| Formula | Space group | Case | Theory | Result |
|---|---|---|---|---|
| (101) BaPRu surface | P4/nmm, tetragonal | slab thickness = 14.9 Å | hybrid DFT (HSE06) | electronic DOS in a window of about ±0.2 eV centered on the Fermi energy 0.461 states/eV per atom |
| BBaF5 | Pmn21, orthorhombic | - | PBEsol+D3 | computed E_g 7.60 eV |